[DD-PBE0] Al substituting for Hf at the (110) twin boundary in monoclinic HfO2, charge -1, one solute atom per 1.15 nm² (remark: not checked against measurements; no finite-size charge correction): impurity segregation energy at the most favourable site with respect to a substitutional lattice site in bulk HfO2 (negative = exothermic) = -0.43 eV